formula & symmetry & case & functional & result \\
\hline
ordered CuS0.8Te0.2 & Cm, #8 & - & GGA-PBEsol & N(E) within ~0.2 eV of EF 0.740 states/eV per atom \\
ordered YAlGe0.5Si0.5 & Amm2, #38 & at 4 GPa & GGA-PBEsol & N(E) within ~0.2 eV of EF 0.273 states/eV per atom \\
Si5C3Ge2 & I-4m2 & +3% biaxial strain in the (001) plane, other dimensions held & GGA-PBEsol & N(E) within ~0.2 eV of EF 0.199 states/eV per atom; energy relative to the unstrained structure 20.55 meV/atom; average in-plane stress (tensile positive) 7.191 GPa \\
W4Ag & Fmmm & +2.4% biaxial strain in the (001) plane, other dimensions held & GGA-PBE & N(E) within ~0.2 eV of EF 0.590 states/eV per atom; energy relative to the unstrained structure 32.52 meV/atom; average in-plane stress (tensile positive) 12.48 GPa \\